Simulation summary

At the r²SCAN+rVV10 level, the (0001) facet of Sc3Zr2Sb3 (P63/mcm, no. 193) shows a surface energy of 1.43 J/m².
According to r²SCAN, the (0001) surface of Zn2Zr3O8 (P63mc) (remark: may be polar) has a surface energy of 0.59 J/m².
According to r²SCAN, the (131) surface of MgAg3Sn (Cmcm) has a surface energy of 0.69 J/m².
According to r²SCAN, the (130) surface of CsCuCdS2 (Cmme) has a surface energy of 0.37 J/m².
According to PBEsol, the (011) facet of Hf3SnC (Cmcm, no. 63) has a surface energy of 1.92 J/m².
At the r²SCAN level, the (103) facet of MgAl2SiN4 (I-42m, no. 121) shows a surface energy of 2.90 J/m².
At the r²SCAN level, the (131) facet of TaNb2C2 (C2/c, no. 15) shows a surface energy of 2.23 J/m².
At the r²SCAN level, the (010) surface of Cd2SnSiN4 (Pmn21) shows a surface energy of 1.15 J/m².